Simulation summary

Ba2AgSi (space group R3m) | GGA-PBEsol | average volume per atom 38.9 Å^3/atom
Al5PBi2Sb2 (space group R3m) | HSE | computed energy gap 0.41 eV
Cu2CdSiSTe2Se (space group Cm, no. 8), shear strain of +2.4% between the [100] and [010] directions | DD-r²SCANH | computed direct gap E_g,dir 1.304 eV
TlPS2Se2 (space group P1, no. 1), cell parameters taken from InPS2Se2 | r²SCAN | computed direct gap E_g,dir 1.340 eV
BaMgSe2 (space group P4/mmm) | GGA-PBEsol (remark: doubtful: the cell and its end members may not have kept one structure) | mixing enthalpy with respect to Fm-3m MgSe and Fm-3m BaSe 288.4 meV atom⁻¹
CdSiN2 (space group I-42d, no. 122) | HISS | computed energy gap 3.82 eV
Sr2Li2SSeF2 (space group P4mm, no. 99) | r²SCAN | computed direct gap E_g,dir 3.890 eV
Al5N2As3 (space group R3m), on the lattice of Al5N2P3 | GGA-PBEsol | density of states within about 0.2 eV of the Fermi energy 0.125 states/eV per atom